| formula | space group | system | theory | remark | specific surface energy [J/m²] |
|---|---|---|---|---|---|
| NiSn3 | P63/m, #176 | (10-10) surface, t_film = 12.2 Å | optPBE-vdW | doubtful: it includes the strain energy of another functional's geometry | 0.4 |
| TaV4Mo5 | P4/mmm, #123 | (101) surface, t_film = 9.0 Å | r2SCAN meta-GGA | - | 3.1 |
| HfZrNb2Sn2 | I4mm | (100) surface, 4.0 Å film | r2SCAN meta-GGA | - | 2.0 |
| Li2ZnSiS4 | I-4, #82 | (100) surface, t_film = 5.5 Å | DFT (PBEsol) | - | 0.5 |
| Y3PSb2 | I4/mmm, #139 | (100) surface, t_film = 6.3 Å | HSE06 hybrid DFT | doubtful: it includes the strain energy of another functional's geometry | 1.3 |
| Pt2Sn3 | R-3c, #167 | (10-11) surface, t_film = 11.1 Å | DFT-LDA | doubtful: it includes the strain energy of another functional's geometry | 1.3 |
| Ir2Rh | P4/mmm | (101) surface, 10.5 Å film | rev-vdW-DF2 | doubtful: it includes the strain energy of another functional's geometry | 3.1 |
| CsHgBrI2 | P21/m, #11 | (010) surface, t_film = 16.8 Å | r2SCAN meta-GGA | - | 0.1 |
| TiTa6Nb2 | P-3m1, #164 | (0001) surface, t_film = 17.0 Å | rev-vdW-DF2 | doubtful: it includes the strain energy of another functional's geometry | 2.8 |
| InPO4 | I-4 | (100) surface, 7.8 Å film | r2SCAN meta-GGA | doubtful: it includes the strain energy of another functional's geometry | 0.4 |
| Sr2TaO4 | I4/mmm, #139 | (100) surface, t_film = 10.0 Å | HSE06 hybrid DFT | doubtful: it includes the strain energy of another functional's geometry | 0.9 |
| Sr2Ni2As2N | C2/m, #12 | (010) surface, t_film = 5.9 Å | HSEsol | doubtful: it includes the strain energy of another functional's geometry | 1.1 |